We ran PBE0-D3(BJ)/SMD//B3LYP-D4 on the aqueous cleavage of the Si-Si bond of SiH2F-SiH3 (a cluster model of silicon) by OH⁻ with N(CH3)4⁺ (3 further explicit waters, etchant at 1 mol/L, its parts already together, associative path) (remark: this method missed its lab check; rough, as its top isn't a saddle) and found that its Gibbs energy barrier at 25 °C (largest rise from the reactants or any minimum reached first) is 27.0 kJ/mol and its log10 of the Eyring rate per bond in s⁻¹ (25 °C, 1 mol/L of preassociated etchant) is 8.1.
We ran ωB97M-V/C-PCM//B3LYP-D4 on the aqueous cleavage of the Si-Ge bond of Si(GeH3)(SiH3)(OH)-GeH3 (a cluster model of SiGe) by HF (3 further explicit waters, etchant at 1 mol/L, an alternative to the lowest path found, associative path) (remark: this method missed its lab check; rough, as a constrained structure stands in for a saddle; ωB97M-V's barriers for Ge and SiGe are far above those from measured etch rates) and found that its Gibbs energy barrier at 25 °C (largest rise from the reactants or any minimum reached first) is 78.1 kJ/mol.